DFT results

When a thin film exposing the (10-10) face of Y<sub>3</sub>Sb<sub>2</sub>Te (~11 Å slab cut parallel to the {211} planes of the cubic parent structure) is calculated with r²SCAN, the density of states within about 0.2 eV of the Fermi energy is 0.586 states/eV per atom.
We ran r²SCAN on Au<sub>2</sub>TaNbZr (Cmcm, #63) and found that its D<sub>calc</sub> is 13.63 g/cm³, its average nearest-neighbor distance ⟨d<sub>NN</sub>⟩ is 2.857 Å, its a is 4.863 Å, its lattice parameter b is 15.63 Å, its cell parameter along the c axis is 4.867 Å and its avg. distance from Nb to its 14 NNs is 3.087 Å.